Simulation summary

We ran DFT-PBE on a sheet of B2PN (-1.6% uniaxial strain along a shortest lattice vector) and found that its ionization potential (IP) is 4.60 eV.